DFT results

Calculations on HCl at Ni-terminated Ni2Si(100) (δ phase, b < a < c axis convention) precovered by 2.9 PF3 per nm² (A = 1.05 nm²) with r2SCAN+rVV10//rev-vdW-DF2 (remark: the same calculation in rev-vdW-DF2 missed its lab check on clean surfaces; an adsorbed state may be short-lived) yield a change in adsorption energy from the clean surface (positive if weaker) of -0.06 eV. With rev-vdW-DF2, we obtain for (CH3)2NNH2 on Cp-precovered Ir(111) (1.9 Cp/nm²) (A = 1.61 nm²) (remark: this method missed its lab check on clean surfaces; the layer has a lower arrangement that the search missed; the clean surface's cell may differ in width) a change in adsorption energy from the clean surface (positive if weaker) of 0.50 eV. With optB88-vdW//rev-vdW-DF2, we obtain for C2H5 adsorbed on the MeCp-precovered Rh(111) surface (1.9 MeCp/nm²) (A = 1.57 nm²) (remark: the same calculation in rev-vdW-DF2 missed its lab check on clean surfaces; the clean surface's cell may differ in width) a change in adsorption energy from the clean surface (positive if weaker) of 0.02 eV. Calculations on AlH(CH3) on Al/Ir-terminated IrAl(110) at an initial Al adatom coverage of 3.9 × 10¹⁴ cm⁻² (A = 1.02 nm²) with optB88-vdW//rev-vdW-DF2 (remark: the same calculation in rev-vdW-DF2 missed its lab check on clean surfaces; an adsorbed state may be short-lived; a bond is so stretched that an adsorbate may be little more than its pieces; the clean surface was searched harder than the layer) yield a change in adsorption energy from the clean surface (positive if weaker) of 1.02 eV.